LAK on r²SCAN geometries gives an O atom (bonded to 1 In, 1 Ga and 2 Zn; 2.73 Å from the defect) at interstitial H (charge -1; as H on metal; nearest metals In at 2.0 Å, In at 2.0 Å, Zn at 2.4 Å, Zn at 2.9 Å and In at 3.1 Å) in low-density amorphous InGaZnO₄ (5.53 g/cm³) (remark: such values missed their lab check; a learned potential made the glass; usually not the lowest form at this charge) a C_Q(¹⁷O) of -2.53 MHz.
HSE06 on r²SCAN geometries predicts that an O atom (bonded to 1 Ga and 3 Zn; 2.64 Å from the defect) at interstitial H (charge -1; as a hydroxyl; nearest metals Zn at 2.4 Å, Zn at 2.4 Å, Zn at 2.6 Å, Zn at 2.7 Å and In at 2.7 Å) in amorphous multicomponent oxide with In, Ga and Zn cations in a mole ratio of 1:3:6 (remark: such values missed their lab check; a learned potential made the glass; it may ionize in a larger cell; metals trap two of the electrons, and in HSE06 such forms are almost never as stable as charge +1) has a C_Q(¹⁷O) of 2.23 MHz.
DFT-r2SCAN predicts that an O atom (bonded to 1 Ga and 2 Zn; 2.74 Å from the defect) at interstitial H (charge -1; as H on metal; nearest metals Ga at 1.6 Å, Zn at 2.0 Å, Ga at 2.6 Å, Ga at 2.9 Å and Ga at 3.0 Å) in amorphous multicomponent oxide with In, Ga and Zn cations in a mole ratio of 1:3:2 (remark: such values missed their lab check; a learned potential made the glass; usually not the lowest form at this charge) has a C_Q(¹⁷O) of 4.59 MHz and an asymmetry parameter η of the electric field gradient tensor of 0.67.
HSE06 on r²SCAN geometries predicts that an O atom (bonded to 3 In at 2.12 to 2.23 Å) in amorphous multicomponent oxide with In, Ga and Zn cations in a mole ratio of 3:1:2 (defect-free, quenched sample 7) (remark: such values missed their lab check; a learned potential made the glass) has a C_Q(¹⁷O) of 2.26 MHz.
LAK on r²SCAN geometries predicts that an O atom (bonded to 2 In and 1 Ga; 3.27 Å from the defect) at an O vacancy holding one H (charge +1; as H on metal; the missing O was bonded to 2 In and 1 Ga; nearest metals Ga at 1.7 Å, In at 2.1 Å, In at 2.8 Å, Ga at 3.1 Å and Ga at 3.2 Å) in a-In-Ga-O (cation ratio In:Ga = 1:1) (remark: such values missed their lab check; a learned potential made the glass) has a C_Q(¹⁷O) of 4.96 MHz.
r²SCAN with semicore states gives an O atom (bonded to 4 In at 2.07 to 2.30 Å) in amorphous In-Zn oxide (In:Zn = 2:1) (defect-free, quenched sample 1) (remark: such values missed their lab check; a learned potential made the glass) a C_Q(¹⁷O) of -1.64 MHz.
HSE06 on r²SCAN geometries gives an O atom (bonded to 1 In and 3 Zn; 3.04 Å from the defect) at an O vacancy (charge +2; the missing O was bonded to 2 In and 2 Zn; nearest metals Zn at 2.0 Å, Zn at 2.4 Å, In at 2.4 Å, In at 2.7 Å and Zn at 3.0 Å) in amorphous multicomponent oxide with In, Ga and Zn cations in a mole ratio of 5:1:6 (remark: such values missed their lab check; a learned potential made the glass) a C_Q(¹⁷O) of -2.22 MHz.
LAK on r²SCAN geometries predicts that an O atom (bonded to 3 Ga; 2.98 Å from the defect) at an O vacancy (charge +2; the missing O was bonded to 2 Ga; nearest metals Ga at 2.4 Å, Ga at 2.7 Å, Ga at 3.0 Å, Ga at 3.3 Å and Ga at 3.5 Å) in non-crystalline Ga₂O₃ (remark: such values missed their lab check; a learned potential made the glass) has a C_Q(¹⁷O) of 5.65 MHz.
LAK on r²SCAN geometries gives an O atom (bonded to 2 In and 1 Ga; 3.22 Å from the defect) at an O vacancy (charge +2; the missing O was bonded to 4 In; nearest metals In at 2.1 Å, In at 2.5 Å, In at 2.6 Å, In at 2.7 Å and Zn at 3.6 Å) in amorphous In-Ga-Zn oxide (In:Ga:Zn = 2:1:1) (remark: such values missed their lab check; a learned potential made the glass) a C_Q(¹⁷O) of 4.19 MHz.
LAK on r²SCAN geometries gives an O atom (bonded to 4 Zn; 3.42 Å from the defect) at an O vacancy holding one H (charge +1; as H on metal; the missing O was bonded to 1 In and 3 Zn; nearest metals Zn at 1.9 Å, In at 2.1 Å, Zn at 2.3 Å, Zn at 2.8 Å and Zn at 3.2 Å) in a-In-Zn-O (cation ratio In:Zn = 1:3) (remark: such values missed their lab check; a learned potential made the glass) a C_Q(¹⁷O) of 3.32 MHz.
HSE06 on r²SCAN geometries predicts that an O atom (bonded to 2 In and 2 Ga; 3.21 Å from the defect) at interstitial H (charge -1; as a hydroxyl; nearest metals Ga at 2.3 Å, Ga at 2.5 Å, In at 2.7 Å, Ga at 2.9 Å and In at 3.1 Å) in a-In-Ga-O (cation ratio In:Ga = 1:2) (remark: such values missed their lab check; a learned potential made the glass; metals trap two of the electrons, and in HSE06 such forms are almost never as stable as charge +1) has a C_Q(¹⁷O) of -1.35 MHz.
HSE06 on r²SCAN geometries gives an O atom (bonded to 2 In and 2 Zn; 3.11 Å from the defect) at an O vacancy holding one H (charge -1; as H on metal; the missing O was bonded to 3 In; nearest metals In at 2.1 Å, In at 2.1 Å, In at 2.3 Å, In at 3.5 Å and Zn at 3.5 Å) in a-In-Zn-O (cation ratio In:Zn = 1:5) (remark: such values missed their lab check; a learned potential made the glass; it may ionize in a larger cell; metals trap two of the electrons, and in HSE06 such forms are almost never as stable as charge +1; the sign means little, as η is near 1) a C_Q(¹⁷O) of 1.77 MHz.